DFT results

Compound, Symmetry, System, Theory, Remark, Theoretical largest spacing between adjacent energy levels near the Fermi level [eV]
orthorhombic Ag3AsS4, Pmn2_1, "substitutional Br on the S site (Br_S) (site 1 of 3), 1 out of 16", r2SCAN meta-GGA, doubtful, 0.635